Simulation summary

| crystal | case | functional | remark | result |
|---|---|---|---|---|
| Ir(hfac)(CO)2 adsorbed on Ir(211) precovered with 2.2 Si per nm² | 1.82 nm² cell, hfac: hexafluoroacetylacetonate | rev-vdW-DF2 | - | minimum bond length from adsorbed-species iridium to surface silicon 2.38 Å; minimum Ir(ads)-Ir(surf) bond distance 2.80 Å; minimum bond length from adsorbed-species carbon to surface iridium 1.97 Å; minimum bond length from adsorbed-species oxygen to surface silicon 1.92 Å; minimum bond length from adsorbed-species oxygen to surface iridium 2.11 Å; d$_{max}$(Ir-C) within the adsorbate 1.97 Å |
| IrCl3 adsorbed on Si-terminated IrSi(011) (axes b < a < c) precovered with 7.6 Si per nm² | 1.57 nm² cell | rev-vdW-DF2 | an adsorbed state may be short-lived; it may split as it lands | minimum bond length from adsorbed-species iridium to surface silicon 2.25 Å; minimum bond length from adsorbed-species chlorine to surface silicon 2.33 Å; d$_{max}$(Ir-Cl) within the adsorbate 2.39 Å |